{"compound": "CoNiGeSi", "space_group": "Pmm2", "system": "+1.6% uniaxial strain along [001]", "method": "PBE", "remark": "doubtful: it relaxed to a cell whose proportions differ from the given one's by over 8%", "density of states within about 0.2 eV of the Fermi energy [states/eV per atom]": 0.574, "mean Fermi speed [10⁵ m/s]": 2.926, "strain-induced change in total energy [meV/atom]": 2.547, "applied uniaxial stress (σ > 0 for tension) [GPa]": 4.059}
{"compound": "TiO2", "space_group": "P3121", "system": "under biaxial strain of +1.2% in the (0001) plane", "method": "PBEsol", "out-of-plane strain ε⊥ for the (0001) orientation [%]": -1.578}
{"compound": "Cd4STe3", "space_group": "Pmm2", "method": "PBEsol", "remark": "doubtful", "directional harmonic mean hole mass ⟨1/mh*⟩⁻¹ [m0]": 0.137}
{"compound": "Sc3InGaN5", "space_group": "I4mm", "method": "LDA", "remark": "doubtful", "directional harmonic mean hole mass ⟨1/mh*⟩⁻¹ [m0]": 0.474}